Simulation summary

PBE+U run on Cs2RbMnF5 (space group P4/mbm) finished: formation energy per atom = -2.8 eV per atom
HSE06@PBE run on Ge2SiN4 (space group Cc), -1.5% equibiaxial strain in (100) finished: theoretical band gap E_g = 4.2 eV
MACE-MPA-0 (machine-learned potential) run on Zr2Ti2NbN5 (space group Immm), +3% equibiaxial strain in (100) finished: strain energy E_s = 24.76 meV per atom, mean in-plane stress (negative in compression) = 11.64 GPa
PBE+D3(BJ) run on GaAl2BN4 (space group Pmm2) finished: volume = 12 Å^3/atom
GGA-PBE run on niccolite (nickel arsenide), under 2.5 GPa pressure finished: lowest zone-center optical phonon frequency (negative if imaginary) = 113.7 cm⁻¹
GGA-PBEsol run on Pb2SnHfS6 (space group Amm2) finished: density = 6.016 g cm⁻³, mean NN distance = 2.498 Å, a-axis lattice constant = 9.997 Å, b-axis lattice constant = 7.038 Å, length of lattice vector c = 7.093 Å, mean distance d_avg of the 4 nearest atoms from the Hf site = 2.459 Å
PET-OMat-S (machine-learned potential) run on AuBiPI (space group R3m) (remark: doubtful: it relaxed to a cell whose proportions differ from the given one's by over 8%) finished: elastic constant C44 = 11.45 GPa, VRH Poisson's ratio = 0.292, longitudinal acoustic velocity (polycrystalline average) = 2.084 km/s, aggregate shear-wave velocity V_S = 1.129 km/s, θ_D from the mean sound velocity = 118.6 K
RPBE run on CsAlSiO4 (space group P1) finished: conduction-band effective mass = 0.45 m₀
GGA-PBEsol run on SiGe3O8 (space group C2), +1% uniaxial strain along [100] finished: distance from O to its farthest first-shell neighbor = 1.758 Å, ⟨ε_⊥⟩ = -0.166 %
LDA run on CdRuPBi (space group R3m) finished: theoretical band gap E_g = 0.0 eV
HSE06@PBE run on BiSbS3, sheet, +1.5% uniaxial strain in its plane, at right angles to a shortest lattice vector, other dimensions held (remark: doubtful) finished: E_vac − E_CBM = 5.1 eV
GGA-PBEsol run on tungsten dinitride (WN2) (space group Fd-3m), ε_[001] = +4.5%, uniaxial finished: conduction-band effective mass = 0.14 m₀
SCAN run on IrAgGa6 (space group P-6m2), at 4 GPa finished: density of states within about 0.2 eV of the Fermi energy = 0.346 states/eV per atom
HSE06 run on anatase titanium dioxide finished: theoretical band gap E_g = 3.5 eV; vs experiment: band gap = 3.2 eV (anatase, bulk)
GGA-PBEsol run on Mg7Li (space group P-6m2) finished: density = 1.671 g cm⁻³, mean NN distance = 3.115 Å, a-axis lattice constant = 6.339 Å, length of lattice vector c = 5.056 Å, mean distance d_avg of the 12 nearest atoms from the Li site = 3.138 Å
GGA-PBE run on ScInN2 (space group P3m1) finished: elastic constant C33 = 154.9 GPa, elastic constant C44 = 45.32 GPa, VRH Poisson's ratio = 0.334, longitudinal acoustic velocity (polycrystalline average) = 6.093 km/s, aggregate shear-wave velocity V_S = 3.041 km/s, θ_D from the mean sound velocity = 407.8 K
MACE-MPA-0+D3(BJ) (machine-learned potential) run on LiBiCl4 (space group C2/m) finished: formation energy per atom = -1.5 eV per atom
vdW-DF-cx run on BaGa2H2 (space group P-3m1) finished: density of states within about 0.2 eV of the Fermi energy = 0.047 states/eV per atom
GGA-PBE run on Zr2SnPtS8 (space group C2/m), C2/m ordering, 33% unlike pairs finished: formation energy per atom = -0.9 eV per atom
LDA run on ZrTi2Si2Ge (space group Cmmm) finished: density of states within about 0.2 eV of the Fermi energy = 0.580 states/eV per atom
GGA-PBE run on Ba2As2O5 (space group P2_1/c) finished: volume = 18 Å^3/atom
PET-MAD-S 1.6 (machine-learned potential) run on Rb3Ca2Cl7 (space group I4/mmm), +2% equibiaxial strain in (110) finished: volume = 33 Å^3/atom
GGA-PBE run on Sr2ZrRuO6 (space group P4/mcc) finished: formation energy per atom = -2.5 eV per atom
GGA-PBE run on Cd2AuAg (space group Fm-3m), fixed Mg2AuAg cell finished: lowest zone-center optical phonon frequency (negative if imaginary) = 89.42 cm⁻¹